Computed values

K$_5$PS$_4$Cl$_2$ [Amm2, no. 38]
functional: GGA-PBE
remark: without LO-TO splitting
top optical phonon: 519 cm-1

B$_2$NAs [P$\bar{4}$m2, no. 115], ε$_{biax}$ = -1% in the (110) plane
functional: GGA-PBEsol
remark: doubtful: differences from other cells or methods may come from unequal k-meshes, smearings or other settings; without LO-TO splitting
top optical phonon: 841 cm-1